Simulation summary

1. BiSbS3 (space group R3m), sheet, 3 layers: LDA computed minimum direct band gap 0.427 eV
2. Hf2MgN3I (space group P4/mmm): PET-OMat-S (machine-learned potential) B_0 114 GPa
3. Ti2SiGe3 (space group C2), (100) facet, 6.5 Å film: MACE-MPA-0 (machine-learned potential) specific surface energy 1.41 J m-2
4. Ta2AsP (space group Imm2), Hf substituting for Ta (next to 2 As and 4 P), 25% Hf: PW91 (remark: doubtful) N(E) within ~0.4 eV of E_F 0.416 states/eV per atom
5. MoWS4 (space group P-6m2), point defect V_Mo^{0}, under +2% of biaxial strain in the (0001) plane, 24-atom cell: PBE+D3(BJ) average nearest-neighbor outward relaxation at the defect site 0.016 Å, maximum atomic displacement in the host lattice 0.045 Å
6. Sn3S4Se2, two-dimensional structure: HSE06 computed largest E_g near the Fermi energy 1.894 eV, computed HOMO-LUMO energy gap ΔE_HL 1.894 eV
7. NiCoSi4 (space group P4/nmm): PBE N(E) within ~0.4 eV of E_F 0.194 states/eV per atom
8. SnHf (space group R-3m), (11-20) facet, 9.6 Å film: PBEsol specific surface energy 1.28 J m-2
9. Hf4CN (space group Cmmm), (010) facet, 11.3 Å film: PBE work function Φ 3.38 eV
10. dhcp Co (space group P63/mmc), (0001) surface, 6.0 Å film: PBEsol mean nearest-neighbour distance 2.407 Å, separation of the film's two opposite outermost atomic planes 3.895 Å, minimum distance between any two atoms 2.407 Å
11. VWO4 (space group Cmmm), (010) facet, 10.3 Å film: PBE N(E) within ~0.2 eV of E_F 0.517 states/eV per atom, spin polarization ratio near the Fermi energy 45.11 %, maximum local spin moment 1.391 Bohr magnetons
12. In2CuAgNi4 (space group Pm): r2SCAN volume per atom 13.7 A^3/atom
13. Au2PbP2 (space group Cmcm), (110) surface, 12.7 Å film: PET-OMat-S (machine-learned potential) specific surface energy 0.28 J m-2
14. GeSi5 (space group Cmc2_1): WC computed largest E_g near the Fermi energy 0.347 eV, computed HOMO-LUMO energy gap ΔE_HL 0.347 eV
15. WMo (space group C2/m), (100) surface, 8.9 Å film: EAM (force field) specific surface energy 2.37 J m-2
16. Sn2GeSeTe2 (space group P3m1), point defect P_Te (next to 3 Ge and 3 Sn), 1 in 8: PBEsol substitution energy 0.63 eV